DFT results

| Formula | Case | Theory | Remark | Core-level Cd 3d5/2 binding energy (from the Fermi level, calibrated to one measured line) [eV] |
|---|---|---|---|---|
| bare Cu(111) | Cd atom (in CH3Cd; bonded to C, and to 3 Cu of the surface) of reacted CdMe2 (split into CH3Cd (on Cu) and CH3 (on Cu)), coverage 1.14 per nm² | PBEsol ΔSCF on r²SCAN+rVV10 geometries | its lab check passed, but had no case like this; its calibration, in a metal, may not carry over; other products may be lower | 404.72 |